When a Ga atom (bonded to 4 O; 3.78 Å from the defect) at an O vacancy holding two H (charge 0; as two H on metals; the missing O was bonded to 2 In and 1 Ga; nearest metals Ga at 1.9 Å, In at 2.0 Å, In at 2.5 Å, Zn at 3.1 Å and Ga at 3.4 Å) in InGaZnO4 quenched into the amorphous state at 3 K ps⁻¹ is calculated with r²SCAN (remark: such values missed their lab check; a learned potential made the glass), the quadrupole coupling C_Q of ⁷¹Ga is -12.6 MHz and the field-gradient asymmetry η is 0.87.